Simulation summary

According to r2SCAN meta-GGA, Cu2Ga3 (No. 164) (+2.25% uniaxial strain along [0001]) has a cell parameter a of 4.128 Å, a c of 5.106 Å, a crystal density of 7.410 g cm⁻³, an average nearest-neighbor distance of 2.499 Å, a d_min(Cu–first shell) of 2.498 Å and a maximum distance from Cu to its first-shell neighbors of 2.835 Å.
At the r2SCAN meta-GGA level, NaAlSTe (No. 24) shows a static k value of 8.0.
According to HSE06 hybrid DFT, Ga2AlBP4 (No. 38) (-3% uniaxial strain along [010]) has a theoretical VBM–CBM gap of 1.51 eV.
According to PET-OMat-S (machine-learned potential), Ru6AlSi (No. 123) (remark: without LO-TO splitting) has a maximum zone-center phonon frequency (no LO-TO splitting) of 294 cm^-1.
According to DFT (PBEsol), Ti3ZnN2 (No. 194) has a formation enthalpy of -1.41 eV per atom.
According to HSE06 hybrid DFT, InAl3P3Sb (No. 38) has a theoretical VBM–CBM gap of 0.52 eV.
At the SevenNet-0 (machine-learned potential) level, Fe3Al2Si (No. 123) shows a formation enthalpy of -0.46 eV per atom.
According to PET-OMat-S+D3(BJ) (machine-learned potential), SrMg2Ti2O7 (No. 44) (at 4 GPa) has a volume per atom of 10.8 A^3/atom.
According to DFT-LDA, CrIrSe (Cmcm) has a volume per atom of 16.9 A^3/atom.
At the DFT (PBEsol) level, ZrInSe (No. 129) shows an e-ph resistivity at 300 K (I ∥ ab) of 21.76 μΩ-cm, a ρ_ph(300 K) along c of 141.7 μΩ-cm, an electron-phonon coupling constant λ of 0.518 and a 300 K electron mean free path of 6.035 nm.
According to r2SCAN meta-GGA, Hf4C (No. 221) has a theoretical VBM–CBM gap of 0.00 eV.
At the DFT (PBEsol) level, chalcopyrite CuBSe2 (I-42d) (-3% biaxial strain in the (100) plane) shows a lowest ω_opt(Γ) (< 0 if imaginary) of 62.32 cm^-1.